Calculated properties

r²SCAN+rVV10 run on Ge4S3Se (No. 2), Au-for-Ge substitution (Au_Ge), ordered alloy, 2i site coordinated by 2 S and 1 Se, mean distance 2.48 Å (remark: the spin is unsure) finished: no. of unpaired e⁻ (charge +1) = 0.0, no. of unpaired e⁻ (charge 0) = 1, no. of unpaired e⁻ (charge -1) = 0.0, no. of unpaired e⁻ (charge -3) = 0.0
r²SCAN+rVV10 run on Al2AsSb (No. 115), Re-for-Al substitution (Re_Al), alloy with an ordered atomic arrangement (remark: the spin is unsure) finished: no. of unpaired e⁻ (charge +2) = 2, no. of unpaired e⁻ (charge 0) = 0.0, Re site-projected magnetic moment inside the PAW augmentation sphere, defect charge +2 = 1.61 μ_B
DFT (r2SCAN) run on AlAs8Ga7 (No. 216), C-for-Al substitution (C_Al), alloy with an ordered atomic arrangement finished: no. of unpaired e⁻ (charge +1) = 0.0, no. of unpaired e⁻ (charge 0) = 1, no. of unpaired e⁻ (charge -1) = 0.0, C site-projected magnetic moment inside the PAW augmentation sphere, defect charge 0 = 0.13 μ_B
r²SCAN+rVV10 run on monoclinic arsenic selenide, Ir-for-As substitution (Ir_As), 4e Wyckoff site, 3 Se neighbours, mean distance 2.43 Å (remark: a lower state may be missing; the spin is unsure) finished: no. of unpaired e⁻ (charge +1) = 1, no. of unpaired e⁻ (charge 0) = 0.0, no. of unpaired e⁻ (charge -2) = 0.0, no. of unpaired e⁻ (charge -3) = 1, Ir site-projected magnetic moment inside the PAW augmentation sphere, defect charge -3 = 0.11 μ_B
DFT (r2SCAN) run on C-type scandia, Fe-for-Sc substitution (Fe_Sc), 8a site, CN = 6 (O), d_avg = 2.12 Å finished: no. of unpaired e⁻ (charge +2) = 3, no. of unpaired e⁻ (charge +1) = 4, no. of unpaired e⁻ (charge 0) = 5, no. of unpaired e⁻ (charge -1) = 4, no. of unpaired e⁻ (charge -2) = 3, Fe site-projected magnetic moment inside the PAW augmentation sphere, defect charge +2 = 2.70 μ_B
r²SCAN+rVV10 run on MgSe2Zn (No. 115), Ti at an interstitial site (Ti_i), alloy with an ordered atomic arrangement (remark: the spin is unsure; a lower state may be missing) finished: no. of unpaired e⁻ (charge +4) = 0.0, no. of unpaired e⁻ (charge +3) = 1, no. of unpaired e⁻ (charge +2) = 2, no. of unpaired e⁻ (charge +1) = 3, Ti site-projected magnetic moment inside the PAW augmentation sphere, defect charge +3 = 0.88 μ_B, Ti site-projected magnetic moment inside the PAW augmentation sphere, defect charge +2 = 1.57 μ_B
DFT (r2SCAN) run on luzonite-type AlAs4Ga3, P-for-Al substitution (P_Al), alloy with an ordered atomic arrangement finished: no. of unpaired e⁻ (charge +2) = 0.0, no. of unpaired e⁻ (charge +1) = 1, no. of unpaired e⁻ (charge 0) = 0.0, no. of unpaired e⁻ (charge -1) = 1, P site-projected magnetic moment inside the PAW augmentation sphere, defect charge +1 = 0.10 μ_B, P site-projected magnetic moment inside the PAW augmentation sphere, defect charge -1 = 0.18 μ_B
DFT (r2SCAN) run on Si2CN4 (Aea2), K on Si's site (remark: the spin is unsure) finished: no. of unpaired e⁻ (charge +3) = 0.0, no. of unpaired e⁻ (charge +1) = 2, no. of unpaired e⁻ (charge -1) = 2, no. of unpaired e⁻ (charge -2) = 1, no. of unpaired e⁻ (charge -3) = 0.0, K site-projected magnetic moment inside the PAW augmentation sphere, defect charge +1 = 0.00 μ_B